When Eu4SeTe3 (R-3m) is calculated with SevenNet-0 (machine-learned potential) (remark: without LO-TO splitting), the ω_max(Γ) is 117 1/cm. We ran SCAN+rVV10 on Sc₃OsRuAu (I4/mmm) and found that its density of states within about 0.4 eV of the Fermi energy is 0.395 states/eV per atom and its Sc₃Ru₂Au–Sc₃Os₂Au mixing energy (P4/mmm endmembers as reference) is -4.033 meV per atom. We ran OFR2 on Ta2WRu (Fm-3m) (remark: doubtful) and found that its density of states within about 0.2 eV of the Fermi energy is 0.442 states/eV per atom and its average Fermi velocity is 3.065 10⁵ m/s. When MgGeP₂ (I4̄2d) (under uniaxial strain of +1.6% in the [001] direction) is calculated with DFT (r2SCAN), the lowest zone-center optical phonon frequency (negative if imaginary) is 114.4 1/cm, the average ε∞ is 8.414 and the mean long-wavelength refractive index is 2.901. We ran DFT (LDA) on MoRu₃ (Pmm2) and found that its density of states within about 0.2 eV of the Fermi energy is 0.919 states/eV per atom and its average Fermi velocity is 4.510 10⁵ m/s. When Nb3Cu2 (I4/mmm) is calculated with HISS, the V/N is 15.6 Å³ per atom. We ran hybrid DFT (HSE06) on Y2ZnTiO6 (R-3) and found that its calculated smallest valence-to-conduction band gap at the same k-point is 4.992 eV, its hole effective mass mh* harmonically averaged over directions is 1.031 m_0, its Hill shear modulus is 60.03 GPa, its isotropic Young's modulus in the Voigt–Reuss–Hill (VRH) scheme is 156.1 GPa, its C11 is 279.4 GPa and its C12 is 150.1 GPa. We ran hybrid DFT (HSE06) on InAl₂NP₂ (P3m1) (at 4 gigapascals) and found that its calculated energy band gap is 0.97 eV. We ran hybrid DFT (HSE06) on RbIn₂IBr₂ (I4/mmm) and found that its V/N is 42.4 Å³ per atom. We ran MACE-MPA-0+D3(BJ) (machine-learned potential) on InSiTe₃ (P3̄1m) (under uniaxial strain of -2.4% in the [11̄00] direction) and found that its lowest zone-center optical phonon frequency (negative if imaginary) is 33.00 1/cm. When Mg₄Se₃Te (Cm) is calculated with DFT (r2SCAN), the V/N is 28.0 Å³ per atom. We ran rSCAN on MgNiZn (Imma) (remark: doubtful: it includes the strain energy of another functional's geometry) and found that its formation energy per atom is -0.26 eV per atom.